DFT results

SevenNet-l3i5 (machine-learned potential) gives Ga$_2$CO in P3m1, no. 156 a lowest q = 0 optical phonon frequency ν$_{opt}$ (minus sign if imaginary) of 109.9 cm-1. DFT (PBEsol) predicts that anatase TiO$_2$ ((001) in-plane biaxial strain of +2%, no out-of-plane cell relaxation) has a lowest q = 0 optical phonon frequency ν$_{opt}$ (minus sign if imaginary) of 74.00 cm-1, an average ε$_∞$ of 6.791, a directionally averaged long-wavelength refractive index of 2.606 and a birefringence (n$_e$ − n$_o$) of -0.081. When unstrained TiO2 (anatase, I41/amd) is measured, the electronic permittivity is 6.25 (at 600 nm), the refractive index is 2.52 (powder, pigment) and the size of the birefringence is 0.073 (at 589 nm, uniaxial negative). PET-OMat-S (machine-learned potential) gives Mn$_2$CoPdNi$_{12}$ in I4/mmm, no. 139 a lowest q = 0 optical phonon frequency ν$_{opt}$ (minus sign if imaginary) of 124.5 cm-1. PET-OMAD-S (machine-learned potential) predicts that Mg$_7$HgSe$_6$Te$_2$ in Amm2, no. 38 has a lowest q = 0 optical phonon frequency ν$_{opt}$ (minus sign if imaginary) of 21.54 cm-1. SevenNet-l3i5 (machine-learned potential) predicts that InScN2 in P4/mmm has a lowest q = 0 optical phonon frequency ν$_{opt}$ (minus sign if imaginary) of 147.8 cm-1. MACE-MPA-0+D3(BJ) (machine-learned potential) gives WMoS$_2$Se$_2$ in P-6m2, no. 187 (+2.4% isotropic strain within the (0001) plane) a lowest q = 0 optical phonon frequency ν$_{opt}$ (minus sign if imaginary) of 16.14 cm-1. DFT (PBE) gives Al2AsP in P3m1 a lowest q = 0 optical phonon frequency ν$_{opt}$ (minus sign if imaginary) of 87.42 cm-1. DFT (PBE) predicts that ZnTlGaO$_4$ in R3m, no. 160 has a lowest q = 0 optical phonon frequency ν$_{opt}$ (minus sign if imaginary) of 71.44 cm-1. PBEsol+D3 predicts that Cd$_2$SSe in P-6m2, no. 187 has a lowest q = 0 optical phonon frequency ν$_{opt}$ (minus sign if imaginary) of 60.67 cm-1. DFT (PBEsol) gives HfZrO$_4$ in I-4m2, no. 119 a lowest q = 0 optical phonon frequency ν$_{opt}$ (minus sign if imaginary) of 124.8 cm-1, an average ε$_∞$ of 4.332 and a directionally averaged long-wavelength refractive index of 2.081. DFT (PBEsol) predicts that HfSnO$_4$ in Cm, no. 8 has a lowest q = 0 optical phonon frequency ν$_{opt}$ (minus sign if imaginary) of 82.64 cm-1, an average ε$_∞$ of 4.057 and a directionally averaged long-wavelength refractive index of 2.014. PET-OMat-S (machine-learned potential) predicts that BaNi$_2$GeSi in I4mm, no. 107 has a lowest q = 0 optical phonon frequency ν$_{opt}$ (minus sign if imaginary) of 19.69 cm-1. DFT-LDA predicts that Ta$_2$NbN$_3$ in R32, no. 155 (+0.8% isotropic strain within the (10-10) plane) has a lowest q = 0 optical phonon frequency ν$_{opt}$ (minus sign if imaginary) of 219.8 cm-1. DFT (PBEsol) gives wurtzite LiF (-2% isotropic strain within the (0001) plane) a lowest q = 0 optical phonon frequency ν$_{opt}$ (minus sign if imaginary) of 131.4 cm-1, an average ε$_∞$ of 1.911, a directionally averaged long-wavelength refractive index of 1.382 and a birefringence (n$_e$ − n$_o$) of 0.005. Measurements on unstrained LiF (Fm-3m) find an electronic permittivity of 1.9 (table mostly at 300 K) and a refractive index of 1.39 (average index). SevenNet-l3i5 (machine-learned potential) gives In2Ga2SeTe3 in Fmm2 a lowest q = 0 optical phonon frequency ν$_{opt}$ (minus sign if imaginary) of -25.12 cm-1. DFT (PBEsol) gives BaTiO3 in Amm2 (+2.4% biaxial strain in the (001) plane) a lowest q = 0 optical phonon frequency ν$_{opt}$ (minus sign if imaginary) of -218.7 cm-1, an average ε$_∞$ of 5.919 and a directionally averaged long-wavelength refractive index of 2.433. Measurements on unstrained BaTiO3 (P4mm) find an electronic permittivity of 5.8 (from n squared). Measurements on unstrained BaTiO3 (orthorhombic, Amm2) find a refractive index of 2.395 (at 589 nm, least principal value).